First-principles data

compound & system & functional & remark & result \\
\hline
near-interfacial H_i defect in an a-La2O3/a-HfO2 stack & d = 1.2 Å from interface 1 into a-La2O3, bonding: 1 O (q = +1), 3 La (q = -1) & TASK & one site in one model; includes a wider rearrangement of the stack; not converged with the cell's size; the same calculation in HSE06 missed its lab check & +1/-1 trap level above the valence band edge of amorphous La2O3 2.26 eV \\
near-interfacial H_i defect in an a-La2O3/a-SiO2 stack & d = 4.0 Å from interface 1 into a-La2O3, bonding: 1 O (q = +2), 2 La (q = -1) & TASK & one site in one model; a metastable level in HSE06; the H stays a proton, with its electrons on the stack's own atoms; a charge may be bound only by the small cell; the same calculation in HSE06 missed its lab check & +1/0 trap level above the valence band edge of amorphous La2O3 3.84 eV \\